Calculated properties

Q: What does DFT (r2SCAN) give for Au2In4Bi [R-3m]?
A: The magnetic moment is 0.00 μB/atom.

Q: What does DFT (r2SCAN) give for HfNbV3Mo [R3m]?
A: The magnetic moment is 0.00 μB/atom.

Task: estimate the r2SCAN+rVV10 result for lithium magnesium platinum telluride (Li3MgPt4Te4) [No. 215].
Answer: magnetic moment 0.00 μB/atom

Q: What does DFT (r2SCAN) give for Al4 Ge12 Na4 Si7 [No. 217]?
A: The magnetic moment is 0.00 μB/atom.

Q: What does r2SCAN+rVV10 give for NiAs-type MgSe [No. 194]?
A: The magnetic moment is 0.00 μB/atom.

Q: What does r2SCAN+rVV10 give for indium gallium aluminum antimonide (InGaAlSb3) [No. 44]?
A: The magnetic moment is 0.00 μB/atom.

Task: estimate the DFT (r2SCAN) result for beryllium thorium oxide (BeThO3) [No. 221].
Answer: magnetic moment 0.00 μB/atom

Task: estimate the DFT (r2SCAN) result for NaMgGeTe3 [P-31m].
Answer: magnetic moment 0.00 μB/atom

Q: What does r2SCAN+rVV10 give for cesium nickel selenide (Cs2NiSe16) [No. 133]?
A: The magnetic moment is 0.00 μB/atom.

Task: estimate the r2SCANh result for F12 Li3 O1 S1 Se1 Ta3 [No. 85].
Answer: magnetic moment 0.00 μB/atom

Q: What does r2SCAN+U+rVV10 give for VOF3 [P-421m]?
A: The magnetic moment is 0.00 μB/atom.

Q: What does DFT (r2SCAN) give for intermetallic TiAuIn [No. 115]?
A: The magnetic moment is 0.00 μB/atom.

Q: What does DFT (r2SCAN) give for Ca12 F20 Se3 [No. 12]?
A: The magnetic moment is 0.00 μB/atom.

Task: estimate the DFT (r2SCAN) result for Ge3 Ir4 Sb6 Te3 [No. 148].
Answer: magnetic moment 0.00 μB/atom

Task: estimate the r2SCAN+rVV10 result for aluminum telluride (AlTe) [No. 160].
Answer: magnetic moment 0.00 μB/atom

Task: estimate the revTPSS result for Ca4Nd2Pb2CO [P4/mmm] (remark: 4f moments left out).
Answer: magnetic moment 0.00 μB/atom

Q: What does DFT (r2SCAN) give for intermetallic NiCu3Ga4Al4 [No. 215]?
A: The magnetic moment is 0.00 μB/atom.

Q: What does DFT (r2SCAN) give for titanium nitride (Ti5N6) [No. 12]?
A: The magnetic moment is 0.00 μB/atom.

Task: estimate the DFT (r2SCAN) result for YCCl [C2/m].
Answer: magnetic moment 0.00 μB/atom

Q: What does hybrid DFT (HSE06) give for Se2 Si1 [No. 72]?
A: The magnetic moment is 0.00 μB/atom.

Q: What does r2SCAN+rVV10 give for platinum thallium antimonide (Pt3Tl2Sb) [No. 191]?
A: The magnetic moment is 0.00 μB/atom.

Task: estimate the r2SCAN+U result for FeCr3O6 [R3].
Answer: magnetic moment 0.40 μB/atom

Task: estimate the HSEsol result for barium magnesium cadmium arsenide (Ba3MgCd5As6) [No. 119].
Answer: magnetic moment 0.00 μB/atom

Task: estimate the DFT (r2SCAN) result for zirconium aluminum germanide (ZrAlGe2) [No. 123].
Answer: magnetic moment 0.00 μB/atom